According to ωB97M-V/SMD//B3LYP-D4, the splitting of the Si–O linkage of Si(NH2)3-OSiH3 (a molecular model of silicon oxynitride) by the H2PO4⁻ anion in aqueous media (associative attack at 1 molar etchant, with 3 more water molecules included explicitly) (remark: this method missed its lab check) has a Gibbs energy of the Si–O bond-forming transition state TS4 referenced to infinitely separated reactants at 25 °C of 32.1 kJ mol⁻¹, a free energy of the adduct INT4 relative to the isolated reactants at 25 °C of -75.1 kJ mol⁻¹, a ΔG‡ of TS5 measured from the separated reactants (H-transfer step, 25 °C) of -11.0 kJ mol⁻¹, a Gibbs free energy of the fifth intermediate (adduct) relative to the separated reactants at 25 °C of -32.6 kJ mol⁻¹, a Gibbs energy of the sixth transition state relative to the separated reactants (Si-O breaks and H transfer, 25 °C) of 23.3 kJ/mol and a Gibbs free energy change from the separated reactants to the product complex at 25 °C of -38.6 kJ mol⁻¹. According to ωB97M-V/C-PCM//B3LYP-D4, the aqueous cleavage of the Si-C bond of SiF3-C(SiH3)3 (a cluster model of SiC or SiCO) by HF2⁻ (3 further explicit waters, etchant at 1 mol/L, associative path) (remark: this method missed its lab check; in ωB97M-V/SMD it lies below a neighboring minimum, so is no barrier from that side) has a ΔG‡ of TS4 measured from the separated reactants at 25 °C (step with 2 H transfers) of 85.2 kJ mol⁻¹. According to ωB97M-V/C-PCM//B3LYP-D4, the aqueous Si(OH)F2-GeH3 + HF2⁻ reaction (Si–Ge cleavage, SiGe cluster model) (associative attack at 1 molar etchant, with 3 more water molecules included explicitly) (remark: this method missed its lab check; in ωB97M-V/SMD it lies below a neighboring minimum, so is no barrier from that side) has a G(TS4) − G(separated reactants) for H transfer at 25 °C of 4.0 kJ mol⁻¹ and a ΔG‡ of TS5 measured from the separated reactants (H-transfer step, 25 °C) of -2.2 kJ mol⁻¹. At the ωB97M-V/SMD//B3LYP-D4 level, F⁻-induced Si-N bond rupture with NH4⁺ present in the Si(CH3)(NH2)2-NHSiH3 cluster model of SiCN in aqueous media (with 3 extra water molecules treated explicitly, 1 mol L⁻¹ preassembled etchant, via an associative pathway) (remark: this method missed its lab check) shows a G_rel of the 4th TS (Si–N bond-breaking step, 25 °C, separated reactants as reference) of 28.9 kJ mol⁻¹ and a Gibbs free energy change from the separated reactants to the product complex at 25 °C of -34.0 kJ mol⁻¹. At the ωB97M-V/C-PCM//B3LYP-D4 level, the aqueous oxidation of the Si-H bond of SiH2(NH2)-H (a cluster model of hydrogen-rich nitride or polysilazane) by HO2⁻ (3 further explicit waters, etchant at 1 mol/L, multistep oxidation) (remark: this method missed its lab check; probably too high, as this functional overestimates saddles with a long O-O bond) shows a Gibbs energy of the fourth transition state relative to the separated reactants (H-O forms, Si-H breaks and O-O breaks, 25 °C) of 50.1 kJ/mol. At the PBE0-D3(BJ)/SMD//B3LYP-D4 level, the aqueous cleavage of the Zr-O bond of Zr(OH)3-OZr(OH)3 (a cluster model of ZrO2) by H3PO4 (1 further explicit water, etchant at 1 mol/L, a path on which the metal first binds the new group) (remark: this method missed its lab check; includes the metal's uptake of water; the metal may hold too few waters; forms with a further bridge, which can be much lower, were left out) shows a G_rel of the 4th TS (Zr–O bond-breaking step, 25 °C, separated reactants as reference) of -53.8 kJ mol⁻¹ and a Gibbs free energy change from the separated reactants to the product complex at 25 °C of -63.6 kJ mol⁻¹. According to ωB97M-V/SMD//B3LYP-D4, the H2F3⁻-induced splitting of the Si–N bond of the water-solvated silicon nitride cluster Si(NHSiH3)(NH2)2-NHSiH3 (associative attack at 1 molar etchant, with 3 more water molecules included explicitly) (remark: this method missed its lab check; in ωB97M-V/SMD it lies below a neighboring minimum, so is no barrier from that side) has a G(TS4) − G(separated reactants) for H transfer at 25 °C of -39.2 kJ mol⁻¹.